DFT results

* Mo(CO)6 on a Ge(100)-(2×1) slab whose dimer atoms each carry one H, coverage 0.78 per nm², intact: r2SCAN+rVV10 shortest nonbonded Mo···H distance between adsorbate Mo and surface H 3.50 Å